Calculated properties

Formula; Symmetry; System; Theory; Remark; Result
tetragonal CuAuSn; I4/mmm; (001) biaxial strain, ε = +0.5%; DFT-r2SCAN; -; "density of states within about 0.2 eV of the Fermi level 0.284 states/eV per atom; energy relative to the unstrained cell 0.290 meV/atom; mean in-plane stress, positive in tension 0.453 GPa"
orthorhombic In2B2AsSb3; Pmm2; -; DFT-HSE06; -; density of states within about 0.2 eV of the Fermi level 0.056 states/eV per atom
V6PtZn; Pm-3; -; r2SCAN+D3(BJ); doubtful: the average over energy may be far from the value at the Fermi level itself, and can even change the other way; density of states within about 0.2 eV of the Fermi level 1.131 states/eV per atom
tetragonal Hf4PdGa; I422; -; HISS; -; density of states within about 0.2 eV of the Fermi level 0.618 states/eV per atom
tetragonal IrPd3; I4/mmm; -; DFT-HSE06; -; "density of states within about 0.2 eV of the Fermi level 0.847 states/eV per atom; mean Fermi velocity 4.055 10⁵ m/s"
trigonal AgCuAl; P-3m1; -; DFT-r2SCAN; -; "density of states within about 0.2 eV of the Fermi level 0.213 states/eV per atom; Drude plasma energy (mean over directions) 7.872 eV; Drude plasma energy (in the basal plane) 8.193 eV; Drude plasma energy (along c) 7.187 eV; resistivity times mean free path, ρλ (mean over directions) 10.23 10⁻¹⁶ Ω m²; resistivity times mean free path, ρλ (in the basal plane) 9.450 10⁻¹⁶ Ω m²"
orthorhombic Ca2CuNi2; Immm; -; DFT-r2SCAN; -; "density of states within about 0.2 eV of the Fermi level 0.477 states/eV per atom; Drude plasma energy (mean over directions) 3.857 eV; resistivity times mean free path, ρλ (mean over directions) 16.67 10⁻¹⁶ Ω m²"
monoclinic TaAu5; C2/m; external pressure of 3 GPa; DFT-HSE06; -; density of states within about 0.2 eV of the Fermi level 0.322 states/eV per atom
cubic CuNiCo4; F-43m; -; DFT-PBEsol; -; "density of states within about 0.2 eV of the Fermi level 1.454 states/eV per atom; spin polarisation near the Fermi level -75.21 %; shear modulus (Hill average) 75.32 GPa; Young's modulus (Hill average) 200.6 GPa; elastic constant C11 274.6 GPa; elastic constant C12 161.1 GPa"
LiGaTe2; P3m1; -; r2SCAN+rVV10; -; density of states within about 0.2 eV of the Fermi level 0.140 states/eV per atom
orthorhombic TaSe2F; Imma; -; r2SCAN+rVV10; -; density of states within about 0.2 eV of the Fermi level 0.187 states/eV per atom
orthorhombic HfGe2; Fddd; with the lattice vectors of TiGe2; SOGGA; -; density of states within about 0.2 eV of the Fermi level 0.279 states/eV per atom